First-principles data

At the HSE06+SOC level, electrons in Al<sub>5</sub>C<sub>3</sub>N (space group P6<sub>3</sub>/mmc) shows a Seebeck coefficient at 600 K (doping 1e+18 per cm³) of -564 μV/K, a Seebeck coefficient at 600 K (doping 1e+19 per cm³) of -367 μV/K and a Seebeck coefficient at 600 K (doping 1e+20 per cm³) of -183 μV/K. At the HSE06+SOC level, electrons in FeMnTaGe (space group F-43m) shows a Seebeck coefficient at 600 K (doping 1e+18 per cm³) of -532 μV/K, a Seebeck coefficient at 600 K (doping 1e+19 per cm³) of -335 μV/K, a Seebeck coefficient at 600 K (doping 1e+20 per cm³) of -154 μV/K and a Seebeck coefficient at 600 K (doping 1e+21 per cm³) of -34 μV/K.